dissociative electron attachment to gas-phase Ga(SiCl3)Cl2 producing GaCl2⁻ and SiCl3
functional: r2SCAN-D4//ωB97X-D3(BJ)
remark: not checked against measurements
thermochemical threshold energy at 0 K: -0.30 eV

cyclo[C(CHCH2)CCCHCH]* + O* → cyclo[C(CHCH)CCCHCH]* + OH* on Ru(10-15)
functional: optB88-vdW//rev-vdW-DF2
remark: the same calculation in rev-vdW-DF2 missed its lab check
activation barrier from the separately adsorbed reactants: 1.51 eV

zinc-blende SiGe (F-43m), interstitial Ge, an ordered alloy, charge +1, spin 1/2, about Cs symmetry, nucleus: Si with 2 Si at 2.44 Å and 4 Ge at 2.47 to 2.62 Å, part of the defect and with the most spin
functional: r2SCAN on HSE06 geometries
remark: this charge is never the stable one
net spin on the atom (in its Voronoi cell): 0.301 electrons

the gas-phase dissociative electron attachment e⁻ + HNEtMe → C2H5⁻ + NHMe, parent molecule: ethylmethylamine
functional: B2GP-PLYP-D3(BJ)//ωB97X-D3(BJ)
remark: not checked against measurements
thermochemical threshold energy at 0 K: 3.69 eV